First-principles data

According to DFT (r2SCAN), orthorhombic BaBe$_2$B$_2$O$_6$ in Fddd has a conduction-band Fröhlich electron–phonon coupling constant of 3.14, a binding energy of the electron polaron of 168 meV, a polaron-renormalized electron effective mass of 1.0 m_e, an α$_h$ of 7.12 and a mean longitudinal optical phonon energy of 51 meV.